Computed values

Compound & Symmetry & System & Functional & Calculated G₀W₀ quasiparticle band gap [eV] & experiment \\
\hline
Al2CS & #166 & - & G₀W₀@r2SCAN & 3.84 & - \\
lithium borocarbide & #194 & atoms: as cut & G₀W₀@r2SCAN & 1.71 & - \\
Ca3Al3N5 & #2 & - & G₀W₀@r2SCAN & 4.30 & - \\
Ruddlesden–Popper Ba3Zr2O7 & - & - & G₀W₀@r2SCAN & 5.22 & - \\
CaHgO2 & R-3m & - & G₀W₀@r2SCAN & 4.44 & - \\
Cd3BeTe4 & #121 & - & G₀W₀@r2SCAN & 2.33 & - \\
GaAlSb2 & R3m & - & G₀W₀@r2SCAN & 1.19 & - \\
MgZn2Se3 & #9 & - & G₀W₀@r2SCAN & 3.32 & - \\
bismuthinite (bismuth(III) sulfide) & #62 & - & G₀W₀@r2SCAN & 1.97 & band gap 1.3 eV (direct) \\
Rb2SiS3 & #12 & - & G₀W₀@r2SCAN & 5.16 & - \\
zinc silicate phase II & - & - & G₀W₀@r2SCAN & 5.73 & Zn2SiO4 (willemite, R-3): band gap 5.4 eV \\
Al4GeC4 & #186 & - & G₀W₀@r2SCAN & 1.80 & - \\